DFT results

Crystal; Space group; Case; Method; Remark; Result
cubic BP; F-43m; inclusion of four hexagonally stacked layers on (111), both interfaces combined, period 50 Å; r2SCAN; "not checked against measurements; a shift away from the gap comes only from the repetition"; "calculated band gap narrowing 0.100 eV; valence band edge relative to the perfect crystal's 0.140 eV; conduction band edge relative to the perfect crystal's 0.039 eV"
amorphous InGaZnO4 with a low mass density of 5.24 g cm⁻³; -; 24 Ga atoms, defect-free, melt-quenched sample 2; r2SCAN; "such values missed their lab check; a learned potential made the glass"; "mean size of the quadrupole coupling C_Q of ⁷¹Ga (over all) 16.5 MHz; mean size of the quadrupole coupling C_Q of ⁷¹Ga (over the 20 bonded to 4 O) 16.8 MHz; mean size of the quadrupole coupling C_Q of ⁷¹Ga (over the 4 bonded to 5 O) 15.3 MHz"
amorphous SiO2 slab bearing 4.1 OH per square nanometer of surface; -; "band of the rock of CH3 bonded to Si (the 2nd highest in wavenumber of 3 such; one mode per cell) at the reacting site before the step O-H* + O-SiMe2(NMe2)* → (O)2SiMe2* + HNMe2 (earlier: SiMe2(NMe2)2 binds at O-H and loses NMe2 as HNMe2), simulation cell of 1.5 nm²"; PBEsol; "such values missed their lab check in r2SCAN+rVV10; one small patch, and a learned potential made the glass"; harmonic wavenumber 710 cm-1
Si3N4 on Si(001); -; "Si atom (bonded to 1 H at 1.51 Å and 3 Si at 2.33 to 2.37 Å; 1.3 Å into the Si from the interface) in a stack"; HSE06; one small model of the interface; intrinsic-atomic-orbital (IAO) charge of Si (ground state) 0.02 e
clean (-111) facet of monoclinic HfO2; -; reaction ZrCl4 → ZrCl3* + Cl* (dissociative adsorption), surface supercell of 1.31 nm²; HSE06-D3(BJ)//r2SCAN+rVV10; not checked against measurements; "adsorption energy before reaction (negative if bound) -3.76 eV; reaction energy (from the separated reactants to the product) -3.46 eV"
gaseous In(allyl)3; -; -; PBE0-D3(BJ); -; "dipole moment 1.74 D; HOMO energy -6.00 eV; calculated HOMO-LUMO gap 4.49 eV; zero-point energy 547.2 kJ/mol; standard entropy at 298 K 504 J/(mol K); harmonic wavenumber of the strongest infrared band 899 cm-1"
indium zinc oxide (amorphous, 1 In per 1 Zn); -; "In atom (bonded to 5 O and 1 H; to 6 O without the defect; 1.98 Å from the defect) at an O vacancy holding two H (charge 0; as two H on metals; the missing O was bonded to 4 In; nearest metals In at 2.1 Å, In at 2.1 Å, In at 2.3 Å, In at 2.5 Å and In at 3.5 Å)"; r2SCAN; "not checked against measurements; a learned potential made the glass; includes a lasting rearrangement of the glass; with the core hole its sign may differ"; "initial-state In 1s binding-energy shift (relative to its element's mean in the defect-free film) 0.37 eV; initial-state In 1s binding-energy shift (relative to the same atom without the defect) 0.34 eV"
amorphous InGaZnO_x (In/Ga/Zn molar ratio 3/2/1); -; "In atom (neighbours O at 2.08, 2.13, 2.21, 2.21 and 2.27 Å; nearest metal Zn at 3.30 Å; 5.21 Å from the defect) at an O vacancy holding two H (charge +1; as H2; the missing O was bonded to 2 In, 1 Ga and 1 Zn; nearest metals Ga at 2.0 Å, Zn at 2.6 Å, In at 2.8 Å, In at 3.1 Å and In at 3.6 Å)"; r2SCAN; "not checked against measurements; a learned potential made the glass; it may ionize in a larger cell; this method's Ga and In couplings were 30 to 70% too small in two measured radicals; the isotropic part lacks core polarization; this form is never the stable one in HSE06"; "isotropic ¹¹⁵In hyperfine coupling 451 MHz; principal ¹¹⁵In hyperfine value (smallest in size) 444 MHz; principal ¹¹⁵In hyperfine value (middle in size) 445 MHz; principal ¹¹⁵In hyperfine value (largest in size) 463 MHz"
splitting of surface-bound BHN(C(CH3)(NCH3))(CH3) into surface-bound BN(C(CH3)(NCH3))(CH3) and one hydrogen adatom on the (111) face of rhodium; -; -; rev-vdW-DF2; this method missed its lab check; activation barrier from the adsorbed reactant 0.12 eV
m-ZrO2(-111) hydroxylated with 4.5 bridging OH nm⁻²; -; reaction O-H* + MoO2Cl2 → O-MoOCl2(OH)*, supercell area of 1.33 nm²; r2SCAN+rVV10; -; "H-O distance at the transition state (a bond that the reaction forms) 1.16 Å; Mo-O distance at the transition state (a bond that the reaction forms) 2.06 Å; O-H distance at the transition state (a bond that the reaction breaks) 1.29 Å; lower bound on the transition state's imaginary frequency 1312 cm-1"
an isolated pair of neutral Li and Ti atoms; -; lowest electronic state found, positive if the Ti end is positive; scalar-relativistic r2SCAN; -; "dipole moment (0.7 Å apart) 3.12 D; dipole moment (0.8 Å apart) 3.13 D; dipole moment (0.9 Å apart) 2.90 D; dipole moment (1 Å apart) 2.51 D; dipole moment (1.1 Å apart) 2.16 D; dipole moment (1.2 Å apart) 1.56 D"
planar-constrained hexagonal h-Ga0.75Sc0.25N with 8.33% of the cations replaced by B; -; σ = 0, single SQS configuration, Ga32Sc12B4N48; LDA; not checked against measurements; energy relative to the wurtzite phase 241.3 meV per formula unit